1. FePd5 in Cmmm, face: (1 3 1): r2SCAN surface energy of the lowest termination of (131) 1.55 J/m², work function of the lowest termination of (131) 5.14 eV
2. HgCr2O4 in Fd-3m, (100) surface: r²SCAN+rVV10 semilocal electron affinity 4.61 eV, semilocal ionisation energy 5.35 eV
3. ditin trioxide in R-3, H at an interstitial site (H_{i}): the study of a defect in DD-RSH-CAM (with r²SCAN+rVV10's lattice and size correction) defect's donor level by DD-RSH-CAM, below the conduction-band bottom 1.48 eV, defect's acceptor level by DD-RSH-CAM, above the valence-band top 2.49 eV, defect's deepest level by DD-RSH-CAM, from the nearer band edge 1.48 eV, formation energy of interstitial H⁺ at the valence-band top, from H2 gas, by DD-RSH-CAM -0.62 eV
4. AlNi8Pb7I8O48 in P1: HSE06 (remark: the magnetic order is undecided) largest atomic moment 1.71 μB, magnetisation 0.09 T, lead of parallel spins over the best other order 0.0 meV per magnetic atom
5. spinel ZnFe2O4 in Fd-3m, (311) surface: r2SCAN (remark: may be polar) surface energy 1.3 J/m2
6. PdCa2Ba in Cmcm: r²SCAN+rVV10 formation energy -0.4 eV/atom
7. Cs2Zn3SnP4 in Cm: r²SCAN+rVV10 volume 25 Å³/atom
8. Rh5Sr2B4 in Fmmm: r2SCAN shear modulus 87 GPa, Young's modulus 221 GPa
9. clinopyroxene CaZnGe2O6 in C2/c: DD-r²SCANH with spin-orbit coupling calculated band gap 6.0 eV
10. Sr4OF6 in P42/nmc: r2SCAN depth of the self-trapped hole's level 2.57 eV, hole self-trapping energy 1.23 eV
11. In3AuZr4 in P4/mmm: r2SCAN density 8.83 g/cm³, energy above competing phases 9 meV/atom, cohesive energy 4.64 eV/atom, states at Fermi level 0.57 per eV per atom
12. Co2SrF6 in P-31m: r²SCAN+rVV10 bulk modulus 78 GPa